First-principles data

isolated neutral In–Os atom pair, lowest electronic state found, head-on collision, by centre-of-mass energy by scalar-relativistic CCSD(T) (remark: not checked against measurements; lacks spin-orbit coupling, which matters here; less sure, as one determinant describes the pair poorly) -> distance of closest approach (at 1 eV) 2.059 Å, distance of closest approach (at 3 eV) 1.956 Å, distance of closest approach (at 30 eV) 1.528 Å
clean W(110), reaction [C5H14NSi]* + AlCl3 → Cl* + [C5H14NSi]AlCl2* at a full inhibitor layer of (dimethylamino)trimethylsilane (bound by SiMe3(NMe2) → SiC5H14N* + ½ H2; 2.0 per nm²), 1.48 nm² cell by rev-vdW-DF2//r2SCAN+rVV10 (remark: not checked against measurements; a higher saddle may lie on the way; from a constrained structure, not a true saddle) -> transition-state energy (relative to the separated reactants) 0.46 eV, activation barrier (from the adsorbed state) 1.72 eV
single Ag atom on freestanding 1H-WS2 monolayer with two adjacent S column vacancies (four S atoms missing) by HSE06+rVV10 on r2SCAN+rVV10 geometries (remark: the same calculation in r2SCAN+rVV10 missed its lab check) -> binding energy (at its deepest site, against the free atom, positive if bound) 2.74 eV, energy relative to the free atom (at the transition state for passing through) 0.72 eV, energy relative to an adatom on the pristine sheet (at its deepest site) -2.18 eV, energy relative to an adatom on the pristine sheet (at the transition state for passing through) 1.29 eV
BaGe3 [P63/mmc], r2SCAN structure by r2SCAN + Boltzmann transport with a constant relaxation time (remark: this method missed its lab check on Hall coefficients for a constant mean free path; so anisotropic that a polycrystal's value can lie far from the mean) -> ordinary weak-field Hall coefficient at 295 K (negative if electron-like) (field along a) -0.738 ×10⁻¹⁰ m³/C, ordinary weak-field Hall coefficient at 295 K (negative if electron-like) (field along c) -24.1 ×10⁻¹⁰ m³/C, ordinary weak-field Hall coefficient at 295 K (negative if electron-like) (averaged over directions) -8.53 ×10⁻¹⁰ m³/C
TiN(100) slab, initially bare, with O surface coverage of 1.4 atoms per square nanometre, 0.71 nm² cell by r2SCAN+rVV10 (remark: a rebuilt layer, which a real surface needn't reach) -> number of broken back bonds in the cell 1
clean Cu(111), ordered monolayer of the thiol C11H25NS (R-SH → RS* + ½ H2, R = 11-aminoundecyl) by BEEF-vdW on rev-vdW-DF2 geometries (remark: not checked against measurements; without the metal adatoms that real thiolates bind; a small difference, which magnifies errors) -> reaction energy per added molecule (on going from 3.64 to 4.55 per nm², negative if favourable) -2.0 eV, reaction energy per added molecule (on going from 4.55 to 5.21 per nm², negative if favourable) 0.1 eV
isolated Pb atom on substrate-free 1T-PtS2 single layer with a cross-layer S vacancy pair on nearest-neighbour top and bottom sites by rev-vdW-DF2 on r2SCAN+rVV10 geometries (remark: the same calculation in r2SCAN+rVV10 missed its lab check; the empty opening is metastable) -> binding energy (at its deepest site, against the free atom, positive if bound) 3.85 eV, energy relative to the free atom (at the transition state for passing through) -1.71 eV
β-Si3N4(0001) with 6.0 NH2 and 6.0 NH per nm², Cl atom (in Cl5Si2; bonded to Si; one of 5 alike) of the adsorbed product of the step N-H* + Si2Cl6 → N-Si(SiCl3)Cl2* + HCl (SiCl3 = trichlorosilyl), coverage 0.67 per nm² by PBEsol ΔSCF on r2SCAN+rVV10 geometries (remark: not checked against measurements; the product may have lower forms) -> core-level Cl 2p3/2 binding-energy shift (relative to Cl bonded to Si in gaseous Si2Cl6) -1.75 eV
reduced-density amorphous InGaZnO4 (ρ = 4.75 g cm⁻³), O atom (bonded to 1 In, 1 Ga and 1 Zn; to 2 In and 1 Ga without the defect; 1.79 Å from the defect) at an O vacancy (charge +2; the missing O was bonded to 1 In, 1 Ga and 1 Zn; nearest metals Zn at 1.9 Å, In at 2.2 Å, Ga at 2.5 Å, Ga at 3.2 Å and Ga at 3.3 Å) by r²SCAN (remark: such values missed their lab check; a learned potential made the glass) -> quadrupole coupling C_Q of ¹⁷O 5.76 MHz, field-gradient asymmetry η 0.26
wurtzite Al0.75Sc0.25N containing 8.33 at.% boron relative to total cations, (0001) film at 0% biaxial strain, one quasi-random Al32Sc12B4N48 cell, lowest unconstrained path found for polarization reversal in 48 formula units by HSE06 on r2SCAN+rVV10 geometries -> calculated band gap (at the transition state) 3.8 eV
monoclinic HfO2, substitutional Re impurity at the Hf site, net spin 2 μB at charge -1 and 3 μB at charge -2 by HSE06 (remark: a lower electronic state was found; one charge is never the lowest (negative U); the spin is unsure; the carrier changes its orbital on the way; one vibration describes it poorly; the host also self-traps holes; from an extrapolated curve; such barriers missed their lab check, and real ones can be far lower) -> Marcus capture barrier (hole capture at charge -2) 0.58 eV
N(CH3)3* → CH3N(CH2)CH3* + H* on the Al-terminated Al3Ti(110) surface by rev-vdW-DF2 (remark: this method missed its lab check) -> activation barrier from the adsorbed reactant 1.57 eV, energy of the transition state relative to the gas-phase reactant 0.53 eV
an isolated pair of neutral Si and Y atoms, lowest electronic state found, relative to the separate atoms by scalar-relativistic r2SCAN (remark: not checked against measurements) -> interaction energy (1.1 Å apart) 74.51 eV, interaction energy (1.2 Å apart) 48.80 eV, interaction energy (1.3 Å apart) 31.57 eV, interaction energy (1.4 Å apart) 20.23 eV, interaction energy (1.5 Å apart) 12.79 eV, interaction energy (1.6 Å apart) 7.857 eV
Si(111), with one OH on each top Si atom, etch step (*Si)3Si(OH) + HBr(g) → (*Si)3SiBr + H2O(g) (HBr replacing OH), 1.15 nm² cell by HSE06-D3(BJ)//r2SCAN+rVV10 with a CCSD(T) cluster correction (remark: r2SCAN+rVV10 missed its lab check on barriers; a higher saddle may lie on the way; the saddle covers only a later part of the step) -> activation barrier (from the start of the path) 0.59 eV, transition-state energy (relative to the separated reactants) 0.13 eV
amorphous SiO2 with 4.1 OH per nm², Mo(CO)6 adsorbed on a full inhibitor layer of pivalic acid (bound by tBuCOOH + OH* → C5H9O2* + H2O; 2.8 per nm²), 1.45 nm² cell, gas at 10 Pa by transition-state theory on r2SCAN+rVV10 (remark: not checked against measurements; one patch of a glass that a learned potential made; the slab has a lower form; with estimated vibrations) -> log10 of the equilibrium fractional coverage by the intact molecule, ignoring reactions (250 °C) -8.0
Ir, substitutional S dopant by r²SCAN (remark: the same calculation in PBEsol missed its lab check) -> relaxation volume 2.5 Å³, slope of the formation energy with tensile biaxial strain in the (111) plane -86 meV/%, slope of the formation energy with tensile strain under uniaxial stress along [100] (minimum over orientations) -45 meV/%, slope of the formation energy with tensile strain under uniaxial stress along [100] (maximum over orientations) -16 meV/%